CsMoF4 in P4/mmm | r2SCAN+U | average volume per atom: 19.3 Å3/atom
zincblende MnAs | DFT-r2SCAN | mass density: 4.61 g/cm³ | cohesive energy Ec: 3.21 eV atom⁻¹ | N(EF): 0.35 per eV per atom; vs experimental value: MnAs (phase not stated): density = 6.18 g/cm³ (hexagonal)
rhombohedral LiNiRhCl6 in No. 146 | DFT-r2SCAN (remark: the magnetic order is undecided) | maximum on-site magnetic moment: 1.60 μB | spontaneous magnetization: 0.12 T | energy by which FM order is favored over the best competing order: 0.0 meV per magnetic atom
Co3Ni2Be4P in Cmmm | DFT-r2SCAN | average volume per atom: 8.9 Å3/atom
tetragonal EuOs4Al2Si2 in No. 139 | DFT-r2SCAN | G-modulus: 90 GPa | Young's modulus E: 232 GPa
orthorhombic Fe2CoN in No. 20 | DFT-r2SCAN | average volume per atom: 10.2 Å3/atom
orthorhombic MnS2 in No. 58 | r2SCAN+rVV10 | net magnetic moment μ: 0.00 μ_B/atom
rhombohedral FeAlF6 in No. 148 | DFT-r2SCAN | maximum on-site magnetic moment: 4.07 μB | spontaneous magnetization: 0.00 T | energy by which FM order is favored over the best competing order: -4 meV per magnetic atom
Sc2ZnGe in Amm2 | DFT-r2SCAN | formation energy: -0.67 eV atom⁻¹
cubic Ba2AcBiO6 in No. 225 | DD-r2SCANH with spin-orbit coupling | Eg^dir − Eg (DD-r2SCANH): 0.85 eV
monoclinic FeTaO4 in No. 13 | DFT-HSE06 | computed Eg (direct): 4.05 eV
monoclinic Sc3CNF2 in No. 11, compare: mixture | PBE against the same mixture | PBE energy relative to the mixture of competing phases: 14 meV per atom
orthorhombic ZrTi2As2 in No. 62 | DFT-r2SCAN | average volume per atom: 17.8 Å3/atom
rhombohedral Co3VSe4 in No. 160 | r2SCAN+rVV10 | average volume per atom: 20.2 Å3/atom
orthorhombic YMn2GeC in No. 63 | DFT-r2SCAN | mass density: 6.26 g/cm³ | formation energy ΔEcp relative to the most competing phases: 33 meV per atom | cohesive energy Ec: 4.87 eV atom⁻¹ | N(EF): 0.46 per eV per atom
LaNiIr4 in P-6m2 | DFT-r2SCAN | mass density: 15.67 g/cm³ | formation energy ΔEcp relative to the most competing phases: 15 meV per atom | cohesive energy Ec: 6.59 eV atom⁻¹ | N(EF): 0.80 per eV per atom
HfCo3B2 in Cmmm, no spin | DFT-PBE | bulk modulus K: 252 GPa
ZnCoMnO4 in Imma | r2SCAN+U | mass density: 5.74 g/cm³
MnS in P63/mmc | a study of an altermagnet's splitting in HSE06 (with r2SCAN+rVV10's k-mesh correction) | average altermagnetic spin splitting (HSE06): 0.269 eV
wurtzite-stannite Cu2ZnGeS4 in No. 31 | DFT-r2SCAN | formation energy: -0.56 eV atom⁻¹
monoclinic Tl2AgTaS4 in No. 8 | r2SCAN+rVV10 | formation energy: -0.71 eV atom⁻¹
KFe2S3 in Cmcm | DFT-r2SCAN | mass density: 2.97 g/cm³ | formation energy ΔEcp relative to the most competing phases: -32 meV per atom | cohesive energy Ec: 4.08 eV atom⁻¹; vs experimental value: density = 3.029 g/cm³ (rasvumite, calculated from cell, X-ray)
trigonal La3GdO6 in No. 164 | DFT-r2SCAN | mass density: 7.00 g/cm³ | formation energy ΔEcp relative to the most competing phases: 19 meV per atom | cohesive energy Ec: 6.96 eV atom⁻¹
Cu2IO6 in C2 | r2SCAN+rVV10 | maximum on-site magnetic moment: 0.98 μB | spontaneous magnetization: 0.12 T
triclinic Li8Sb2O9 in No. 2 | DFT-r2SCAN | average volume per atom: 9.6 Å3/atom
ThTe in P-6m2 | DFT-r2SCAN | formation energy: -1.24 eV atom⁻¹
cubic Li4Al3H13 in No. 215 | DFT-r2SCAN | mass density: 0.44 g/cm³ | cohesive energy Ec: 2.56 eV atom⁻¹
triclinic Rb2NaMn3F12 in No. 2 | r2SCAN+U (remark: the magnetic order is undecided) | net magnetic moment μ: 0.67 μ_B/atom
MgNiP2S6 in C2/m | r2SCAN+rVV10 | mass density: 2.86 g/cm³ | formation energy ΔEcp relative to the most competing phases: 10 meV per atom | cohesive energy Ec: 3.89 eV atom⁻¹
monoclinic Cs2ScTa3O10 in No. 8 | DFT-r2SCAN | bulk modulus K: 74 GPa
Sr3Co2Te2O12 in P1 | r2SCAN+rVV10 | net magnetic moment μ: 0.00 μ_B/atom
cubic ScAgSn in No. 216 | DFT-r2SCAN | net magnetic moment μ: 0.00 μ_B/atom